Calculated properties

crystal	symmetry	system	method	S (undoped, T = 600 K, τ⁻¹ ∝ DOS) [μV/K]
alpha-As2Te3	-	temperature: 600, bands: hse06	Boltzmann transport with scattering in proportion to the density of states (r2SCAN's bands fitted to HSE06's, with spin-orbit coupling)	-353
BiCuTe2	P3m1	temperature: 600, bands: hse06	Boltzmann transport with scattering in proportion to the density of states (r2SCAN's bands fitted to HSE06's, with spin-orbit coupling)	-29